Crystal; Symmetry; Case; Theory; Remark; Result
V2Ti3ZrSi6; Pm, monoclinic; neutral missing titanium atom (Va_{Ti}) (next to 8 Si, 2 Ti and 2 V), 24-atom host supercell; DFT-PBEsol; -; density of states within about 0.4 eV of the Fermi level 0.677 states/eV per atom
ordered In0.5Ga0.5Se; P3m1, trigonal; two-dimensional crystal, 2L; r2SCAN+D3(BJ); -; hole mass (harmonic mean over directions) 3.545 m_e
Cr4Mo3V2; P-3m1, trigonal; (10-10) surface plane, 10.9 Å thick; r2SCAN+rVV10; -; density of states within about 0.2 eV of the Fermi level 0.679 states/eV per atom
MoWTa2N4; P3m1, trigonal; neutral missing tantalum atom (v_{Ta}) (site 2 of 2), 32-atom host supercell; DFT-r2SCAN; -; density of states within about 0.4 eV of the Fermi level 0.210 states/eV per atom
AgPbAsS3; P21/c; (001) surface, 10.8 Å film; DFT-HSE06; -; calculated band gap 2.44 eV
Y6Si2SbTe3; P-1; Ga substituting for Si, 1 in 6; DFT-HSE06; doubtful: it includes the strain energy of another functional's geometry; substitution energy 0.87 eV
LiNbO3-type TiZnO3; -; zinc-site iridium (Ir_{Zn}), 1 of 8 replaced; MACE-MPA-0 (machine-learned potential); -; substitution energy 3.30 eV
Ni5Pt4Fe4; P-1, triclinic; neutral platinum on the iron site (Pt_{Fe}), 26-atom host supercell; DFT (LDA); -; "density of states within about 0.4 eV of the Fermi level 0.981 states/eV per atom; spin polarisation near the Fermi level -43.33 %; net spin moment of the cell 29.96 μB; largest spin moment on one atom 2.893 μB"
Sb4Se3; C2/m; Cl substituting for Se (site 3 of 3), 1 in 18; HSE06+D3(BJ); doubtful: it includes the strain energy of another functional's geometry; substitution energy 0.16 eV
AuRuNb; Cmcm, orthorhombic; (100) surface plane, 6.1 Å thick; vdW-DF; doubtful: it includes the strain energy of another functional's geometry; surface energy 1.98 J/m²
Ca3PClIBr; Pmmm; -; DFT-HSE06; -; calculated band gap 2.32 eV
Zr5TaN6; Pm; -; r2SCAN+D3(BJ); -; density of states within about 0.4 eV of the Fermi level 0.305 states/eV per atom
ZrS2I2; -; iodine-site selenium (Se_{I}) in a sheet, 1 of 12 replaced; HSE12; -; ionization potential 6.89 eV
MoNbSi; Pnma, orthorhombic; neutral missing molybdenum atom (v_{Mo}), 24-atom host supercell; mBEEF; -; density of states within about 0.4 eV of the Fermi level 0.545 states/eV per atom
MoScB2; Amm2, orthorhombic; -; r2SCAN+SOC; -; density of states within about 0.4 eV of the Fermi level 0.359 states/eV per atom
NbSiC2; Pmn21, orthorhombic; neutral missing niobium atom (v_{Nb}), 32-atom host supercell; optB88-vdW; -; density of states within about 0.4 eV of the Fermi level 0.291 states/eV per atom
PtNi; P3m1, trigonal; (11-20) surface plane, 6.7 Å thick; DFT-PBEsol; -; "mean distance to the nearest neighbour 2.454 Å; distance between the film's outermost nuclei 5.305 Å; shortest distance between two atoms 2.330 Å"
ScPd5Sb; P4/mmm; neutral Sc-on-Pd antisite (10-fold site), 28-atom cell, from the pure elements; DFT-PBEsol; -; formation energy 0.40 eV
InIrY4; F-43m, cubic; iridium-site cobalt (Co_{Ir}), 1 of 4 replaced; r2SCAN+rVV10; -; density of states within about 0.4 eV of the Fermi level 0.772 states/eV per atom
Ni6Pt2Ge3Si5; Pm, monoclinic; neutral boron in an interstitial position (B_{i}), 32-atom host supercell; DFT-HSE06; -; density of states within about 0.4 eV of the Fermi level 0.232 states/eV per atom
In2Te3; R-3c, rhombohedral; -; WC; doubtful; density of states within about 0.4 eV of the Fermi level 0.300 states/eV per atom
Ba3SiI2; Fddd, orthorhombic; silicon-site arsenic (As_{Si}), 1 of 4 replaced; DFT-PBEsol; -; calculated gap between filled and empty levels 0.000 eV
chalcopyrite CdGeAs2; I-42d; Be substituting for Cd, 1 in 8; DFT-HSE06; doubtful: it includes the strain energy of another functional's geometry; substitution energy 0.28 eV
Cd3Hg2Se2Te3; Cm; (010) surface, 4.5 Å film; DFT-HSE06; -; surface energy 0.15 J/m²